DFT results

SnZrTe$_4$ [Cmc2$_1$, #36] by r²SCAN+rVV10 -> b-axis lattice thermal conductivity at 300 K from the Boltzmann transport equation with r2SCAN 0.83 W/(m·K), phonon mean-free-path at a normalised accumulated thermal conductivity of 0.5 at 300 K (Peierls–Boltzmann equation, r²SCAN) 45.6 nm, four-phonon (4ph) share of scattering among the phonons responsible for heat transport at 300 K from the Peierls–Boltzmann equation in r2SCAN 5.3 %
AlY$_3$O$_6$ [Cmc2$_1$, #36] by r2SCAN meta-GGA -> b-axis lattice thermal conductivity at 300 K from the Boltzmann transport equation with r2SCAN 4.03 W/(m·K), phonon thermal conductivity along the c axis at 300 K from r2SCAN Boltzmann transport calculations 6.62 W/(m·K), phonon mean-free-path at a normalised accumulated thermal conductivity of 0.5 at 300 K (Peierls–Boltzmann equation, r²SCAN) 41.6 nm, r2SCAN-BTE orientationally averaged lattice thermal conductivity at 300 K in the isotopically pure limit 5.32 W/(m·K), four-phonon (4ph) share of scattering among the phonons responsible for heat transport at 300 K from the Peierls–Boltzmann equation in r2SCAN 5.3 %, LTC in the direction of easiest heat flow at 300 K from the phonon Boltzmann equation at the r2SCAN level 6.62 W/(m·K)